Computed values

formula & space group & system & theory & result \\
\hline
As2Co2K & I4/mmm & - & GGA-PBEsol & density of states within about 0.2 eV of the Fermi level 0.444 states/eV per atom; Drude plasma energy (mean over directions) 3.177 eV; Drude plasma energy (in the basal plane) 3.669 eV; Drude plasma energy (along c) 1.832 eV; resistivity times mean free path, ρλ (mean over directions) 21.98 10⁻¹⁶ Ω m²; resistivity times mean free path, ρλ (in the basal plane) 16.15 10⁻¹⁶ Ω m² \\
AlAs3Ga3N & Cm & - & r²SCAN & density of states within about 0.2 eV of the Fermi level 0.028 states/eV per atom \\
Cu6MoTi2 & P6/mmm & - & mBEEF & density of states within about 0.2 eV of the Fermi level 0.400 states/eV per atom \\
NiRhAl2 & R3m & on the lattice of NiAgAl2 & LDA & density of states within about 0.2 eV of the Fermi level 0.657 states/eV per atom; mean Fermi velocity 3.915 10⁵ m/s \\
GePbSi2Sn4 & Cm & (001)-plane biaxial strain: -1.5% & HSE & density of states within about 0.2 eV of the Fermi level 0.040 states/eV per atom; energy relative to the unstrained cell 4.090 meV/atom; mean in-plane stress, positive in tension -1.522 GPa \\
AlCu3S4 & I-42m & ε_[001] = +1.5%, uniaxial & HSE & density of states within about 0.2 eV of the Fermi level 0.568 states/eV per atom; energy relative to the unstrained cell 0.316 meV/atom; uniaxial stress, positive in tension 0.586 GPa \\
L11 PtCu & R-3m & at 9 GPa & r²SCAN & density of states within about 0.2 eV of the Fermi level 0.377 states/eV per atom; mean Fermi velocity 8.222 10⁵ m/s \\
ordered GaP0.5Sb0.5 & P3m1 & under uniaxial strain of +1% in the [1-100] direction, other dimensions fixed & GGA-PBEsol & density of states within about 0.2 eV of the Fermi level 0.054 states/eV per atom; energy relative to the unstrained cell 0.846 meV/atom; uniaxial stress, positive in tension 1.107 GPa \\